{"formula": "RbMgSF", "sg": "Cmcm, orthorhombic", "xc": "hybrid DFT (HSE06)", "theoretical direct band gap [eV]": 3.81}
{"formula": "Ra₂CaCl₆", "sg": "P6̄2m, hexagonal", "xc": "hybrid DFT (HSE06)", "theoretical direct band gap [eV]": 5.44}
{"formula": "K₂Se", "sg": "Pnma, orthorhombic", "xc": "hybrid DFT (HSE06)", "theoretical direct band gap [eV]": 2.88}
{"formula": "Rb₂KAs", "sg": "Fm3̄m, cubic", "xc": "hybrid DFT (HSE06)", "theoretical direct band gap [eV]": 1.27}
{"formula": "Bi₂ScAlO₆", "sg": "R3, rhombohedral", "xc": "hybrid DFT (HSE06)", "theoretical direct band gap [eV]": 4.28, "crystal density [g cm⁻³]": 7.79}
{"formula": "K₅AuO₂I₂", "sg": "Pbam, orthorhombic", "xc": "hybrid DFT (HSE06)", "theoretical direct band gap [eV]": 3.45}
{"formula": "BaPoO₃", "sg": "R3c, rhombohedral", "xc": "hybrid DFT (HSE06)", "theoretical direct band gap [eV]": 3.36, "crystal density [g cm⁻³]": 7.41}
{"formula": "Na2CoInH6", "sg": "Fm-3m", "xc": "hybrid DFT (HSE06)", "theoretical direct band gap [eV]": 0.56}
{"formula": "Mn₂SeS", "sg": "R3̄m, rhombohedral", "xc": "hybrid DFT (HSE06)", "theoretical direct band gap [eV]": 3.12}
{"formula": "Na₂Li₄Br₃Cl₃", "sg": "P3m1, trigonal", "xc": "DFT (r2SCAN)", "theoretical direct band gap [eV]": 3.12}
{"formula": "AuBr", "sg": "Cmme, orthorhombic", "xc": "vdW-DF-cx", "theoretical direct band gap [eV]": 1.63}
{"formula": "ScInCl6", "sg": "R3", "xc": "hybrid DFT (HSE06)", "theoretical direct band gap [eV]": 4.92}